Compound & Symmetry & Case & Theory & Remark & Result \\
\hline
gas-phase dissociation GeHEt3 → GeHEt2 + C2H5 & - & - & CCSD(T)//ωB97X-D3(BJ) & not checked against measurements & bond dissociation energy at 0 K 3.29 eV \\
bare monoclinic ZrO2(001) & - & ordered monolayer of the amine C12H27N (R-NH2 → RNH2*, R = dodecyl) & rev-vdW-DF2 & not checked against measurements; the surface may rebuild to a lower form; a small difference, which magnifies errors; at one density or more, includes a rearrangement of the surface & reaction energy ΔEr per molecule inserted into the monolayer (from 2.48 to 3.73 molecules/nm², negative if downhill) -2.2 eV \\
α-Al₂O₃ & R-3c, rhombohedral & complex formed by Cl incorporated on the O sublattice and Ge incorporated on the Al sublattice, global-minimum configuration found for each charge state & r2SCAN & not checked against measurements & (−/2−) level relative to the valence band maximum 6.78 eV; dε(-1/-2)/dP, referenced to the VBM 34 meV/GPa; pressure coefficient of the energy separation from the (-1/-2) level up to the CBM 16 meV/GPa \\
β-Si3N4(0001) with 6.0 Si-H and 6.0 NH per nm² & - & etch step (*N)2(*NH)SiH + HF(g) + H2O(g) → (*N)2SiHF···*NH2 + H2O(g) (HF adding across the Si-N back bond (to *NH), with H2O as the proton's relay), 1.50 nm² cell & HSE06-D3(BJ)//r²SCAN+rVV10 with a ωB97M-V cluster correction & r2SCAN+rVV10 missed its lab check on barriers; a lower path may exist & activation barrier relative to the adsorbed reactants 1.27 eV; barrier height relative to the separated reactants 0.35 eV; reverse activation energy relative to the adsorbed products 0.65 eV \\
a free-standing (0001) film of 7 cation layers cut from α (corundum, R-3c) Al2O3 & - & indexed on a 4.8 × 4.8 × 13.0 Å cell, 2×2 cell, bare, doped with 1 Sc for Al per 78 Å² cell, dopants in the outermost cation layer & r²SCAN+rVV10 & not checked against measurements & solution energy (taking up bixbyite Sc2O3 and giving off corundum) 0.438 eV per Sc; vacuum-level offset of the doped film minus that of the undoped film (dopant-side face relative to the opposite face) -0.92 eV \\
AlI₃* + CuCl* → AlClI₃* + Cu* step on the (101) facet of θ-phase CuAl₂ with Al/Cu termination & - & - & rev-vdW-DF2 & this method puts whole depositions too far uphill & ΔE_rxn (species adsorbed separately) 0.47 eV \\
amorphous Ga2O3 & - & Ga atom (bonded to 4 O; 2.39 Å from the defect) at interstitial H (charge -1; as a hydroxyl; nearest metals Ga at 2.4 Å, Ga at 2.4 Å, Ga at 2.6 Å, Ga at 2.6 Å and Ga at 2.6 Å) & LAK on r²SCAN geometries & such values missed their lab check; a learned potential made the glass; metals trap two of the electrons; includes a lasting rearrangement of the glass & C_Q(⁷¹Ga) -23.7 MHz \\
near-interface N vacancy complexed with 2 H atoms at Al₂O₃/GaN(0001) & - & at a depth of 1.5 Å in GaN, measured from interface 1 between its Ga face (0001) and Al₂O₃ & HSE06 & one site in one model; the passivant doesn't stay bonded at the defect; the defect moves or rebonds away from this site; its depth differs with its charge & net spin magnetic moment in charge state +3 0.00 Bohr magnetons \\
gaseous Co(CO)(NO)(thf) & - & name: carbonyl(nitrosyl)(tetrahydrofuran)cobalt & G0W0@ωB97X-D3(BJ)//ωB97X-D3(BJ) & not checked against measurements; spin-contaminated & IE of occupied level 13, numbered from the top with degenerate levels merged 13.4 eV; IE of occupied level 14, numbered from the top with degenerate levels merged 13.5 eV; IE of occupied level 15, numbered from the top with degenerate levels merged 13.6 eV; IE of occupied level 16, numbered from the top with degenerate levels merged 13.9 eV; IE of occupied level 17, numbered from the top with degenerate levels merged 14.1 eV; IE of occupied level 18, numbered from the top with degenerate levels merged 14.6 eV \\
wurtzite ZnO with Mn on 33.3% of the cation sites & - & stress-free, one quasi-random Zn32Mn16O48 cell, lowest unconstrained path found for polarization reversal in 48 formula units & HSE06 on r²SCAN+rVV10 geometries & not checked against measurements; an electronic state is unsure; a structure has almost no gap, so the k-mesh may be too coarse; its saddle is one of uniform reversal & barrier height for polarization switching 91.4 meV per formula unit \\
a-InZnO (In:Zn = 5:1) & - & H atom (neighbours In at 2.07 Å (which has 5 O), In at 2.15 Å (5 O), In at 2.25 Å (4 O); nearest O at 2.60 and 2.69 Å) at an O vacancy with one H 2.5 Å away (charge 0; as H on metal; the missing O was bonded to 3 In and 1 Zn; the metals nearest to the vacant site are In at 2.0 Å, In at 2.4 Å, In at 2.5 Å, In at 2.5 Å and Zn at 3.7 Å) & LAK on r²SCAN geometries & a learned potential made the glass; it may ionize in a larger cell; this form is never the stable one in HSE06 & s contribution to the local spin moment in the PAW sphere 0.019 electrons \\
dissociation of adsorbed MoF₅ into adsorbed MoF₄ and F on CO-precovered Mo(110) (10.7 CO per nm²) & - & A = 1.12 nm² & rev-vdW-DF2 & this method missed its lab check on clean surfaces' barriers; it binds differently on the clean surface & difference in gas-referenced transition-state energy between the covered and clean surfaces (covered − clean) 2.82 eV \\